Calculated properties

| compound | case | theory | remark | log10 of the site-normalised net rate (s⁻¹) at 150 °C, parallel reactions not considered | log10 of the site-normalised net rate (s⁻¹) at 250 °C, parallel reactions not considered | log10 of the site-normalised net rate (s⁻¹) at 350 °C, parallel reactions not considered | log10 of the site-normalised net rate (s⁻¹) at 450 °C, parallel reactions not considered |
|---|---|---|---|---|---|---|---|
| amorphous SiO2 with 4.1 OH per nm² | reaction C3H9OSi* + H* → C3H10OSi at a full inhibitor layer of hexamethyldisilazane (bound by SiMe3(NHSiMe3) + H* → SiC3H9* + SiC3H11N; 2.8 per nm²), 1.45 nm² cell | transition-state theory on HSE06-D3(BJ)//r²SCAN+rVV10 | r2SCAN+rVV10 missed its lab check on layers' densities and losses; a lower path may exist; an unconfirmed saddle; one patch of a glass that a learned potential made; the loss may only thin the layer; the slab has a lower form; with estimated vibrations | -7.2 | -2.5 | 0.2 | 2.1 |